Calculated properties

DFT-LDA gives ordered ZnSe$_{0.2}$Te$_{0.8}$ (R3m) a direction-averaged hole mass m$_{h}$ (harmonic mean) of 0.200 m_e. r2SCAN meta-GGA predicts that Al$_{2}$YLaO$_{6}$ (I-42m) (remark: doubtful) has a direction-averaged hole mass m$_{h}$ (harmonic mean) of 1.114 m_e.